Calculated properties

[Hg(NH2OH)(H2O)5]2+ (solvent: water), octahedral, singlet, ligand bound by 1 amine N, protonated at O on N; ligand, in any protonation state: hydroxylamine | B3LYP-D4/C-PCM with 12 explicit outer waters | mean length of the Hg–N bonds to the ligand's amine donors: 2.242 Å | mean bond length ⟨Hg–Ow⟩: 2.512 Å | number of H-bonds donated by the solute to the outer waters: 11 | number of solute–outer water hydrogen bonds with the solute as acceptor: 4